hydroxylated α-cristobalite SiO2(101) (4.9 OH/nm², single silanols), etch step (*O)3SiF + HF(g) + iPrOH(g) → (*O)2SiF2 + *OH + CH3(CH(CH3)(OH))(g) (HF breaking the Si-O back bond, with iPrOH as the proton's relay), lateral cell size: 1.63 nm² / HSE06-D3(BJ)//r2SCAN+rVV10 with a ωB97M-V cluster correction (remark: not checked against measurements) / energy change on co-adsorbing the two unreacted molecules (negative means bound) -1.37 eV / energy of reaction for infinitely separated reactants and products 0.15 eV / relative energy of the adsorbed product state (separated reactants = 0) -0.59 eV
InGaZnO4 (P2/m), Ga on Zn's site next to a vacancy of O, with its cations ordered, on the O site with 3 In + 1 Zn neighbours at a mean 2.12 Å, net spin 1 μB at charge +2 and 0 μB at charge +1, in a metastable form at charge +1 / r2SCAN meta-GGA (remark: one charge is never the lowest (negative U); the pair isn't bound at some charges) / mass-weighted displacement ΔQ between charge states +2 and +1 7.75 amu^½ Å / ΔR_max between charge states +2 and +1 0.84 angstrom
bare Ru(0001) surface, surface Ru atom (bonded to 9 Ru, and to N of the adsorbate; 0.1 Å above the adsorbate-free surface's top heavy atom) beside intact adsorbed HNMe2, coverage 0.99 × 10¹⁴ cm⁻² / r2SCAN+rVV10 / minimum bond distance r_min(Ru–Ru) 2.62 angstrom / max. Ru-Ru bond distance 2.73 angstrom / interatomic distance of the Ru-N bond (substrate to adsorbate) 2.23 angstrom
dissociation of adsorbed CH3CH2OH into adsorbed CH3CHOH and H on F-precovered Mo(110) (10.7 F atoms per nm²), periodic surface cell of 1.12 square nanometres / RPBE//rev-vdW-DF2 (remark: not checked against measurements; the layer rearranges into a higher form than its reference, and a lower one may exist; the layer has a lower arrangement that the search missed) / reaction energy for separately adsorbed reactants and products 0.51 eV
monoclinic HfO2 (P21/c), Si on Hf's site next to Ti on Hf's site, charge 0, C1 symmetry, local vibrational mode: the highest of 2, mainly a stretch of O-Si / r2SCAN meta-GGA / fraction of the mode's kinetic energy on one O atom 1.65 Å from the defect Si atom 0.73 / fraction of the mode's kinetic energy localized on the defect's Si atom 0.16 / fraction of the mode's kinetic energy on one O atom 1.72 Å from the defect Si atom 0.05
the gas-phase dissociative electron attachment e⁻ + InH(OMe) → InH⁻ + OCH3 / CCSD(T)//ωB97X-D3(BJ) (remark: not checked against measurements) / 0 K thermochemical threshold energy 1.53 eV
the reaction Ti(C6H6)* → Ti* + C6H6* on Si-terminated C54-TiSi2(111) / optB88-vdW//rev-vdW-DF2 (remark: this method puts whole depositions too far uphill) / reaction energy for separately adsorbed reactants and products 1.38 eV
amorphous Al2O3 with 7.2 OH/nm², Mo(CO)6 adsorbed on a full inhibitor layer of pivalic acid (bound by tBuCOOH + OH* → C5H9O2* + H2O; 3.6 per nm²), less one molecule per cell,, 1.11 nm² periodic slab model / ωB97M-V//r2SCAN+rVV10 (remark: not checked against measurements; one patch of a glass that a learned potential made; the slab has a lower form) / E_ads of the molecule (negative = bound) -0.56 eV